Calculated properties

We ran HSE06 on the Ru_Rh defect in La2RhAs2 in P6_3/mmc (1 out of 6) and found that its density of electronic states g(E) within roughly 0.4 eV on either side of the Fermi level is 0.308 states/eV per atom.
When the Sb_Si defect in LiNi2Si in Fm-3m (1 out of 8) is calculated with AM05, the density of electronic states g(E) within roughly 0.4 eV on either side of the Fermi level is 0.550 states/eV per atom.
We ran r2SCAN+SOC on the In_Ag defect (6-fold site) in YAg5 in F-43m (1 out of 20) and found that its density of electronic states g(E) within roughly 0.4 eV on either side of the Fermi level is 0.440 states/eV per atom.
We ran r²SCAN on a neutral H interstitial in Sr8ZnBi5 in I-4 (28-atom cell) and found that its density of electronic states g(E) within roughly 0.4 eV on either side of the Fermi level is 0.306 states/eV per atom.
When As substituting for Ge in Mn2Ge in P63/mmc (8.33% As) is calculated with TM, the density of electronic states g(E) within roughly 0.4 eV on either side of the Fermi level is 0.800 states/eV per atom, the spin polarization P close to the Fermi level is -12.70 %, the total spin magnetic moment of the cell is 48.65 μ_B and the maximum spin magnetic moment on a single atom is 2.498 μ_B.
We ran r2SCAN+SOC on Ti2Ni3Si4 in P2_1/c and found that its density of electronic states g(E) within roughly 0.4 eV on either side of the Fermi level is 0.437 states/eV per atom.
When the Y_Ti defect (12-fold site) in Ti5Se4 in I4/m (1 out of 15) is calculated with SOGGA11, the density of electronic states g(E) within roughly 0.4 eV on either side of the Fermi level is 0.851 states/eV per atom.
When the Pt_Ir defect (site 1 of 2) in BaIr in P6_3/mmc (1 out of 16) is calculated with r2SCAN+SOC, the density of electronic states g(E) within roughly 0.4 eV on either side of the Fermi level is 1.053 states/eV per atom.
We ran HSE06 on the Nb_Ta defect (next to 4 Co and 8 Ru) in Ta2Ru5Co in P4/mmm (12.5% Nb doping) and found that its density of electronic states g(E) within roughly 0.4 eV on either side of the Fermi level is 0.826 states/eV per atom.
When TaNb2W2Mo in Amm2 is calculated with LDA, the density of electronic states g(E) within roughly 0.4 eV on either side of the Fermi level is 0.704 states/eV per atom.
When Ca4Rh4SnSi2GeN4 in Pm is calculated with r2SCAN+D3(BJ), the density of electronic states g(E) within roughly 0.4 eV on either side of the Fermi level is 0.207 states/eV per atom and the mixing enthalpy with respect to P21/m Ca2Rh2SiGeN2 and P21/m Ca2Rh2SnSiN2 is 2.164 meV atom⁻¹.
When V4Ru4Ir5 in I4/m is calculated with r²SCAN, the density of electronic states g(E) within roughly 0.4 eV on either side of the Fermi level is 0.851 states/eV per atom.
We ran OFR2 on Cd5STe2Se2 in C2/m and found that its density of electronic states g(E) within roughly 0.4 eV on either side of the Fermi level is 0.300 states/eV per atom.
When LaScCo2GeSi in Imm2 is calculated with LDA, the density of electronic states g(E) within roughly 0.4 eV on either side of the Fermi level is 0.706 states/eV per atom.
When SrCaRu2Pb4O12 in P-1 is calculated with mBEEF, the density of electronic states g(E) within roughly 0.4 eV on either side of the Fermi level is 0.222 states/eV per atom, the spin polarization P close to the Fermi level is 65.07 % and the maximum spin magnetic moment on a single atom is 1.611 μ_B.
We ran r²SCAN on Mg substituting for In (site 1 of 2) in Sc12TiIn3 in P4/mmm (1 in 6) and found that its density of electronic states g(E) within roughly 0.4 eV on either side of the Fermi level is 1.334 states/eV per atom.